crystal, symmetry, case, theory, "principal value of the isotropic elastic dipole tensor, P, for q = 0 (positive = expansive) [eV]"
zinc-blende GaAs, F-43m, "Ni on Ga's site, in its lowest form at each charge", DD-r2SCAN, -3.0